At the DFT-r2SCAN level, chromium incorporated on the aluminum sublattice (4-fold site) in mullite-type Al₄Bi₂O₉ (1/8 substitution) shows a net μ_spin per cell of 3 μ_B and a largest local magnetic moment (spin contribution) of 2.380 μ_B.

According to MN15, tungsten incorporated on the niobium sublattice in orthorhombic Nb₂Cs₅S₄Cl₉ in Immm (1/4 substitution) has a net μ_spin per cell of 1 μ_B and a largest local magnetic moment (spin contribution) of 0.443 μ_B.

According to DFT-r2SCAN, bismuth incorporated on the magnesium sublattice in wurtzite-derived magnesium germanium nitride (1/8 substitution) has a net μ_spin per cell of 1 μ_B and a largest local magnetic moment (spin contribution) of 0.191 μ_B.

At the DFT-PBEsol level, a neutral barium vacancy in tetragonal barium aluminum niobate in P4/mmm (simulation box of 30 atoms) shows a net μ_spin per cell of 2 μ_B and a largest local magnetic moment (spin contribution) of 0.288 μ_B.

At the DFT-PBEsol level, a neutral aluminum vacancy (site 3 of 4) in trigonal Al₄In₂N₃P₃ in P3m1 (simulation box of 48 atoms) (remark: doubtful) shows a net μ_spin per cell of 0.392 μ_B and a largest local magnetic moment (spin contribution) of 0.038 μ_B.

At the DFT-HSE06 level, In substituting for Zn (site 1 of 2) in ZnTe in Pmmn (1 in 12) (remark: doubtful) shows a net μ_spin per cell of 0.000 μ_B and a largest local magnetic moment (spin contribution) of 0.000 μ_B.

According to DFT-PBEsol, a neutral Bi vacancy (8-fold site) in Ba5Bi2O2 in P4/mmm (36-atom cell) (remark: doubtful: the moment doesn't fit the electron count, so bands are partly filled on this k-mesh) has a net μ_spin per cell of 0.501 μ_B and a largest local magnetic moment (spin contribution) of 0.009 μ_B.

According to vdW-DF2, nitrogen incorporated on the oxygen sublattice (site 3 of 4) in orthorhombic Fe₄Bi₂O₉ in Pbam (1/18 substitution) (remark: not the ground state; doubtful: the moment doesn't fit the electron count, so bands are partly filled on this k-mesh) has a net μ_spin per cell of 22.03 μ_B and a largest local magnetic moment (spin contribution) of 3.695 μ_B.

At the DFT-PBEsol level, Pd substituting for In in YInO3 in P63cm (1 in 6) shows a net μ_spin per cell of 1 μ_B and a largest local magnetic moment (spin contribution) of 0.495 μ_B.

According to r2SCAN+rVV10, lead incorporated on the vanadium sublattice in ilmenite-type VCuO₃ in R3̄ (1/8 substitution) has a net μ_spin per cell of 1 μ_B and a largest local magnetic moment (spin contribution) of 0.319 μ_B.

According to r2SCAN+rVV10, indium incorporated on the tungsten sublattice in a sheet of MoWSSe₃ (1/6 substitution) (remark: doubtful) has a net μ_spin per cell of 3 μ_B.

At the DFT-r2SCAN level, ruthenium incorporated on the gallium sublattice (site 1 of 2) in monoclinic Al₃Ga₂In₃P₈ in Cm (1/4 substitution) (remark: doubtful) shows a net μ_spin per cell of 0.333 μ_B and a largest local magnetic moment (spin contribution) of 0.151 μ_B.

According to DFT-PBEsol, chlorine incorporated on the oxygen sublattice in rhombohedral LaOH in R3̄m (1/8 substitution) has a net μ_spin per cell of 1 μ_B and a largest local magnetic moment (spin contribution) of 0.056 μ_B.

At the DFT-r2SCAN level, a neutral chlorine vacancy in cubic rubidium magnesium chloride in Pm3̄m (simulation box of 40 atoms) shows a net μ_spin per cell of 1 μ_B and a largest local magnetic moment (spin contribution) of 0.063 μ_B.

According to DFT-PBEsol, phosphorus incorporated on the sulfur sublattice (site 7 of 9) in trigonal Zr₂Hf₃S₉Se in P3m1 (1/27 substitution) (remark: doubtful) has a net μ_spin per cell of 0.108 μ_B and a largest local magnetic moment (spin contribution) of 0.047 μ_B.

According to DFT (LDA), Cu substituting for Pb (site 2 of 2) in Pb3O4 in Pbam (1 in 12) (remark: doubtful: the run may have ended in a false, metastable or unconverged electronic or spin state) has a net μ_spin per cell of 0.000 μ_B and a largest local magnetic moment (spin contribution) of 0.000 μ_B.

At the r2SCAN+D3(BJ) level, nitrogen incorporated on the oxygen sublattice (site 2 of 3) in triclinic Sn₃CdMg₂O₆ in P1 (1/12 substitution) shows a net μ_spin per cell of 1 μ_B and a largest local magnetic moment (spin contribution) of 0.305 μ_B.

According to DFT (LDA), tellurium incorporated on the niobium sublattice in wolframite-type scandium niobate in P2/c (1/4 substitution) (remark: doubtful) has a net μ_spin per cell of 0.474 μ_B and a largest local magnetic moment (spin contribution) of 0.089 μ_B.

According to r2SCAN+rVV10, aluminum incorporated on the nickel sublattice in rhombohedral Ni₂BaAs₂O₈ in R3̄ (1/8 substitution) has a net μ_spin per cell of 13.07 μ_B and a largest local magnetic moment (spin contribution) of 1.621 μ_B.

At the DFT (LDA) level, nitrogen incorporated on the oxygen sublattice (2-fold site) in orthorhombic cadmium sulphate in Cmcm (1/24 substitution) shows a net μ_spin per cell of 1.001 μ_B and a largest local magnetic moment (spin contribution) of 0.515 μ_B.

At the DFT-r2SCAN level, P substituting for Se (2-fold site) in Na2ZnGe2Se6 in Fmmm (1 in 24) shows a net μ_spin per cell of 1 μ_B and a largest local magnetic moment (spin contribution) of 0.453 μ_B.

According to DFT-PBEsol, cobalt incorporated on the ruthenium sublattice in rhombohedral RuLaCa₂O₆ in R3̄ (1/4 substitution) (remark: doubtful: the moment doesn't fit the electron count, so bands are partly filled on this k-mesh) has a net μ_spin per cell of 9.162 μ_B and a largest local magnetic moment (spin contribution) of 1.734 μ_B.

At the DFT-PBEsol level, gallium incorporated on the boron sublattice (7-fold site) in hexagonal iron tetraboride in P6₃/mmc (1/32 substitution) (remark: doubtful) shows a net μ_spin per cell of 3.928 μ_B and a largest local magnetic moment (spin contribution) of 0.981 μ_B.

At the DFT-PBEsol level, potassium incorporated on the cesium sublattice in orthorhombic HgNdCsSe₃ in Cmcm (1/6 substitution) shows a net μ_spin per cell of 18 μ_B and a largest local magnetic moment (spin contribution) of 2.957 μ_B.